Q: What does RPBE on rescaled PBEsol geometries give for a free-standing 1.19 nm diameter [10-10] nanowire of Co (cobalt metal) (P63/mmc) (46-atom repeat unit) (remark: not checked against measurements)?
A: The excess energy over the bulk crystal (0 K) is 0.515 eV/atom and the excess energy per nominal surface area (0 K) is 2.27 J/m².

Q: What does r²SCAN give for a free-standing 1.11 nm thick (110) film of TaC (tantalum(IV) carbide) (Fm-3m) (7-atomic-layer-thick film) (remark: not checked against measurements)?
A: The excess energy over the bulk crystal (0 K) is 0.427 eV/atom and the excess energy per nominal surface area (0 K) is 3.39 J/m².

Task: estimate the RPBE on rescaled r2SCAN geometries result for a free-standing 0.59 nm diameter [100] nanowire of ZrSi2 (Cmcm) (6 atoms per repeat, as Zr2Si4) (remark: not checked against measurements).
Answer: excess energy over the bulk crystal (0 K) 1.306 eV/atom and excess energy per nominal surface area (0 K) 1.82 J/m²

Task: estimate the r²SCAN result for a free-standing 1.91 nm thick (110) film of ScAl (Pm-3m) (8-atomic-layer-thick film) (remark: not checked against measurements).
Answer: excess energy over the bulk crystal (0 K) 0.171 eV/atom and excess energy per nominal surface area (0 K) 1.36 J/m²

Task: estimate the RPBE on rescaled r2SCAN geometries result for a free-standing 5.12 nm thick (111) film of Ir (Fm-3m) (23 atomic layers) (remark: not checked against measurements).
Answer: excess energy over the bulk crystal (0 K) 0.074 eV/atom and excess energy per nominal surface area (0 K) 2.08 J/m²

Task: estimate the GGA-PBEsol result for a free-standing 1.1 nm thick (110) film of Ni (Fm-3m) (9 atomic layers) (remark: not checked against measurements).
Answer: excess energy over the bulk crystal (0 K) 0.320 eV/atom and excess energy per nominal surface area (0 K) 2.72 J/m²

Q: What does r²SCAN give for a free-standing 1.11 nm thick (10-10) film of Ni2Al3 (P-3m1) (10 atomic layers, both faces Al-terminated) (remark: not checked against measurements)?
A: The excess energy over the bulk crystal (0 K, surplus atoms referred to Al metal) is 0.242 eV/atom and the excess energy per nominal surface area (0 K, surplus atoms referred to Al metal) is 1.59 J/m².

Task: estimate the RPBE on rescaled r2SCAN geometries result for a free-standing 0.75 nm thick (100) film of OsAl (Pm-3m) (5 atomic layers, both faces Al-terminated) (remark: not checked against measurements).
Answer: excess energy over the bulk crystal (0 K, surplus atoms referred to Al metal) 0.185 eV/atom and excess energy per nominal surface area (0 K, surplus atoms referred to Al metal) 0.81 J/m²

Task: estimate the PBEsol on rescaled r2SCAN geometries result for a free-standing 2.33 nm diameter [100] nanowire of NiAl (nickel monoaluminide) (Pm-3m) (modeled as a periodic Al52Ni52 cell of 104 atoms) (remark: not checked against measurements).
Answer: excess energy over the bulk crystal (0 K) 0.286 eV/atom and excess energy per nominal surface area (0 K) 2.27 J/m²

Q: What does RPBE on rescaled r2SCAN geometries give for a free-standing 1.03 nm thick (0001) film of Pd2Al3 (P-3m1) (10 atomic layers, both faces Al-terminated and cut 1.02 Å above the next Pd layer) (remark: not checked against measurements)?
A: The excess energy over the bulk crystal (0 K) is 0.258 eV/atom and the excess energy per nominal surface area (0 K) is 1.31 J/m².

Q: What does PBEsol on rescaled r2SCAN geometries give for a free-standing 1.33 nm diameter [010] nanowire of IrSi (iridium monosilicide) (Pnma) (modeled as a periodic Ir16Si16 cell of 32 atoms) (remark: not checked against measurements)?
A: The excess energy over the bulk crystal (0 K) is 0.686 eV/atom and the excess energy per nominal surface area (0 K) is 2.60 J/m².

Task: estimate the PBEsol on rescaled r2SCAN geometries result for a free-standing 2.9 nm thick (10-11) film of Ti (titanium) (P63/mmc) (26 atomic layers, Ti termination top and bottom, bulk-truncated d12 = 0.37 Å) (remark: not checked against measurements).
Answer: excess energy over the bulk crystal (0 K) 0.154 eV/atom and excess energy per nominal surface area (0 K) 2.12 J/m²